Computed values

intergranular diffusion of Zr along the Σ5 (210)[001] symmetrical tilt boundary in fcc Rh by RPBE (remark: the same calculation in r2SCAN missed its lab check) → segregation energy from the energetically most favorable site in bulk rhodium (negative if exothermic) -0.57 eV